DFT results

Cu19Ge16 (#1); r2SCAN meta-GGA; average Bader charge of Cu -0.03 e; average Bader charge of Ge 0.04 e
SrRhCu3 (#63); r2SCAN meta-GGA; average Bader charge of Sr 1.32 e; average Bader charge of Rh -0.62 e; average Bader charge of Cu -0.23 e
ordered TiI0.5Cl2.5 (#38); r2SCAN+U+rVV10; average Bader charge of Ti 1.85 e; average Bader charge of I -0.46 e; average Bader charge of Cl -0.65 e
C4H16Cl2N8NiS4 (I4); r2SCAN+rVV10; average Bader charge of Ni 0.96 e; average Bader charge of C 1.00 e; average Bader charge of N -1.30 e; average Bader charge of H 0.47 e; average Bader charge of S -0.17 e; average Bader charge of Cl -0.71 e
KSrCrBr6 (#163); r2SCAN+U+rVV10; average Bader charge of K 0.85 e; average Bader charge of Sr 1.59 e; average Bader charge of Cr 1.52 e; average Bader charge of Br -0.66 e
RbPb3Cl7 (#12); r2SCAN+rVV10; average Bader charge of Rb 0.88 e; average Bader charge of Pb 1.34 e; average Bader charge of Cl -0.70 e
AgRhO3 (R-3); r2SCAN meta-GGA; average Bader charge of Ag 0.91 e; average Bader charge of Rh 1.70 e; average Bader charge of O -0.87 e
Fe2Ru4GaAl (#123); r2SCAN meta-GGA; average Bader charge of Fe 0.60 e; average Bader charge of Ru -0.91 e; average Bader charge of Ga 0.41 e; average Bader charge of Al 2.01 e
Yb2(C2O4)(HPO3)2·4H2O (P-1); r2SCAN meta-GGA; average Bader charge of Yb 2.29 e; average Bader charge of H 0.39 e; average Bader charge of C 1.76 e; average Bader charge of P 3.67 e; average Bader charge of O -1.38 e
Ta3VRu2 (#65); r2SCAN meta-GGA; average Bader charge of Ta 0.77 e; average Bader charge of V 0.35 e; average Bader charge of Ru -1.33 e
Sr2AgSb (#38); r2SCAN+rVV10; average Bader charge of Sr 1.36 e; average Bader charge of Ag -1.10 e; average Bader charge of Sb -1.62 e
Rb3BiPu3Se8 (#12); r2SCAN+rVV10; average Bader charge of Rb 0.80 e; average Bader charge of Bi 1.20 e; average Bader charge of Pu 1.78 e; average Bader charge of Se -1.12 e
W2RhPt6 (C2/m); r2SCAN meta-GGA; average Bader charge of W 1.15 e; average Bader charge of Rh -0.20 e; average Bader charge of Pt -0.35 e
magnesium nitrate (#164); r2SCAN+rVV10; average Bader charge of Mg 1.81 e; average Bader charge of N 0.97 e; average Bader charge of O -0.62 e
BaCO3 (Pmmn); r2SCAN meta-GGA; average Bader charge of Ba 1.67 e; average Bader charge of C 2.31 e; average Bader charge of O -1.33 e
RbLiB2Br8 (#148); r2SCAN+rVV10; average Bader charge of Rb 0.87 e; average Bader charge of Li 0.92 e; average Bader charge of B 1.51 e; average Bader charge of Br -0.60 e